Simulation summary

Q: What does r2SCAN meta-GGA give for zinc-doped InAs (F-43m) with a dopant concentration of 5.6×10²⁰ atoms/cm³ (3.12% of the indium replaced) (periodic array of neutral dopants, at the undoped r2SCAN+rVV10 lattice) (remark: not checked against measurements)?
A: The change in the hole Fermi energy due to spin-orbit coupling (measured down from the valence band edge, rigid-band undoped host, same hole count) is 0.095 eV.

Q: What does RPBE on rescaled r2SCAN geometries give for an unsupported Ø 1.26 nm nanowire with [100] axial orientation, made of WSi2 (space group I4/mmm) (30 atoms per repeat, as W10Si20) (remark: not checked against measurements)?
A: The per-atom excess energy E_exc vs. bulk (0 K) is 0.609 eV/atom and the excess energy normalized by the nominal surface area at 0 K is 2.25 J/m².

Task: estimate the transition-state theory on HSE06-D3(BJ)//r2SCAN+rVV10 result for tricarbonyl(trimethylenemethane)ruthenium adsorbed on a full inhibitor layer of 1,2,4-triazole (bound by triazole + OH* → C2H2N3* + H2O; 3.4 per nm²), less one molecule per cell, on amorphous SiO2 with 4.1 OH per nm² (1.45 nm² cell) (remark: not checked against measurements; one patch of a glass that a learned potential made; the slab has a lower form; with estimated vibrations).
Answer: activation energy for molecular desorption from the Arrhenius equation at 250 °C 0.58 eV, decadic logarithm of the molecular desorption rate constant in s⁻¹ at 150 °C 10.6, decadic logarithm of the molecular desorption rate constant in s⁻¹ at 250 °C 11.9 and decadic logarithm of the molecular desorption rate constant in s⁻¹ at 350 °C 12.8

Q: What does ωB97M-V//ωB97X-D3(BJ) give for the gas-phase dissociation CF2CFCF2⁺ → CF2=C=CF2⁺ + F (parent molecule: pentafluoroallyl radical) (remark: not checked against measurements)?
A: The E_diss at 0 K is 5.08 eV.